First-principles data

Q: What does NEVPT2 give for Zn2AlO2N in Cmc21?
A: The energy of Co²⁺'s ⁴T1(F) band is 0.855 eV and the energy of Co²⁺'s ⁴T1(P) band is 2.41 eV.